At the r²SCAN level, Ba₃Bi₂ (space group R-3, #148) (in the unit cell of Sr₃Bi₂) (remark: doubtful: the gap is so narrow that the bands may be crossed or inverted) shows a theoretical band gap of 0.11 eV.
Experimentally, unstrained Ta2O5 (phase not stated) has a band gap of 4.0 eV. At the HSE06 level, tantalum pentoxide (Ta₂O₅) (space group Cmmm, #65) (under biaxial strain of +1.2% in the (100) plane) shows a theoretical band gap of 3.66 eV.
According to r2SCAN-L, Rh₂CuAl₃ (space group Cmmm, #65) has a theoretical band gap of 0.00 eV.
At the DD-PBE0 level, carbon dioxide (CO₂) (space group R-3m, #166) (at a pressure of 1.5 GPa) shows a theoretical band gap of 11.73 eV.
At the r²SCAN level, Au₂SiSb (space group R3m, #160) (in the unit cell of Au₂GaSb) shows a theoretical band gap of 0.00 eV.
At the r²SCAN level, BeCd₄Se₃Te₂ (space group Imm2, #44) (at a pressure of 1 GPa) shows a theoretical band gap of 1.05 eV.
According to vdW-DF, K₂NaBr₃ (space group Immm, #71) has a theoretical band gap of 4.37 eV.
At the r2SCANh level, TlInBi₂O₈ (space group C2/m, #12) shows a theoretical band gap of 1.20 eV.
At the LDA level, CaCu (space group Cmcm, #63) shows a theoretical band gap of 0.00 eV.
At the HSE06 level, Ta₃Mo (space group Cmmm, #65) shows a theoretical band gap of 0.00 eV.
At the TASK level, ordered In₀.₂₅Al₀.₇₅As (space group P3m1, #156) shows a theoretical band gap of 2.19 eV.
According to HSE06, MgZrTiO₅ (space group Cmc2₁, #36) (at a pressure of 4 GPa) has a theoretical band gap of 5.06 eV.
At the HSE06 level, rubidium hexafluorobromate (RbBrF₆) (space group R-3m, #166) shows a theoretical band gap of 5.17 eV.
At the HSE06 level, ordered ScTe₀.₅Se₁.₅ (space group P1, #1) (under biaxial strain of -3% in the (010) plane) shows a theoretical band gap of 0.81 eV.
According to PBE0, Ba2CaF6 (space group Immm) (on the lattice of Ba2PbF6) has a theoretical band gap of 9.09 eV.
According to HSE06, RbHS (space group Cmcm) (-2% biaxial strain in the (001) plane) has a theoretical band gap of 4.19 eV.
At the GFN1-xTB (tight binding) level, ordered Ge₀.₁₂₅Si₀.₈₇₅ (space group Pmm2, #25) shows a theoretical band gap of 0.32 eV.
According to PBEsol, Li₂PbGeSe₄ (space group I-42m, #121) has a theoretical band gap of 1.40 eV.
At the HSE06 level, TiNiGa (space group P-62m, #189) shows a theoretical band gap of 0.00 eV.
At the CAM-B3LYP+SOC level, Cd₂GeSe₄ (space group I-42m, #121) (under biaxial strain of +1.6% in the (001) plane) shows a theoretical band gap of 4.59 eV.
According to HSE06, NbRh₂Al₃ (space group P4/mmm, #123) (under biaxial strain of -1% in the (001) plane) has a theoretical band gap of 0.00 eV.
According to HSE06, Sr₄MgS₅ (space group I4/mmm, #139) has a theoretical band gap of 3.25 eV.
At the HSE06 level, SrGa₄O₇ (space group C2/c, #15) (uniaxial strain ε = +1.5% along [010]) shows a theoretical band gap of 4.32 eV.
At the PBEsol level, LiTiRhPb (space group F-43m, #216) (at a pressure of 10 GPa) shows a theoretical band gap of 1.12 eV.
According to HSE06, Pt₃Cu₂ (space group R-3m, #166) (at a pressure of 8 GPa) has a theoretical band gap of 0.00 eV.
At the HSE06 level, Cs₂LiAlCl₆ (space group Fm-3m, #225) shows a theoretical band gap of 5.36 eV.
At the LDA (VWN) level, Pb₃Sn₃S₄Se₂ (space group P3m1, #156) (uniaxial strain ε = +2% along [0001]) shows a theoretical band gap of 0.31 eV.
According to r2SCAN+D3(BJ)-ATM, Be₃ZnSeTe₃ (space group R3m, #160) has a theoretical band gap of 1.85 eV.
At the HSE06 level, ordered K₀.₅Na₀.₅BaBr₃ (space group R3, #146) (under biaxial strain of -1.5% in the (0001) plane) shows a theoretical band gap of 5.78 eV.
According to PBEsol0, Ag2Sc2S3Se (space group C2) (+1% biaxial strain in the (001) plane) has a theoretical band gap of 3.34 eV.
According to evGW0@r2SCAN, Sr2CaS3 (space group P-3m1) has a theoretical band gap of 4.53 eV.
According to r²SCAN, RhAl₇ (space group P4/mmm, #123) has a theoretical band gap of 0.00 eV.